Simulation summary

PBEsol+D3 predicts that a 2D slab of GaSSeTl (space group P3m1) (1 layer thick) (remark: doubtful) has an E_vac − E_VBM of 5.09 eV. LDA gives C3CaCd2N6(010) surface (space group C2/m) (16.0 Å thick) (remark: doubtful: it includes the strain energy of another functional's geometry) a surface energy σ of 0.68 J m-2. rSCAN gives C15 Ir2Y (remark: doubtful: the average over energy may be far from the value at the Fermi level itself, and can even change the other way) an average DOS within approximately ±0.4 eV of the Fermi level of 0.716 states/eV per atom. PBE+D3(BJ) predicts that the (11-20) surface of wurtzite CdTe (space group P63mc) (9.2 Å film) (remark: doubtful: it includes the strain energy of another functional's geometry) has a surface energy σ of 0.34 J m-2. PBEsol predicts that a neutral calcium-site vacancy in CaSr (space group P4/mmm) (cell size N_atoms = 32) has an average DOS within approximately ±0.4 eV of the Fermi level of 1.264 states/eV per atom. LDA predicts that B2GaInP2Sb2 (space group P3m1) has a calculated gap between the highest occupied and lowest unoccupied levels of 0.024 eV. HSE06 predicts that Ga3InSe4 (space group P3m1) has a calculated widest DOS gap near the Fermi level E_F of 1.445 eV and a calculated gap between the highest occupied and lowest unoccupied levels of 1.445 eV. LDA gives a neutral palladium-site vacancy (site 1 of 2) in HgPd6Zn (space group P-6m2) (cell size N_atoms = 24) (remark: doubtful) an average DOS within approximately ±0.4 eV of the Fermi level of 0.760 states/eV per atom. HSE06@PBE gives GeSSeSn(11-20) surface (space group R3m) (6.0 Å thick) an electron affinity (EA) of 3.86 eV. optB86b-vdW gives Hg3Li (space group P63/mmc) an average DOS within approximately ±0.2 eV of the Fermi level of 0.282 states/eV per atom. r²SCAN gives Co2P2Sr(101) surface (space group I4/mmm) (10.6 Å thick) (remark: doubtful: it includes the strain energy of another functional's geometry) a surface energy σ of 1.27 J m-2. HSE03 predicts that Bi2O8SbV (space group P-1) (remark: doubtful: it includes the strain energy of another functional's geometry) has an alloy formation enthalpy from the C2/c parent compounds BiSbO4 and BiVO4 of 11.41 meV atom⁻¹.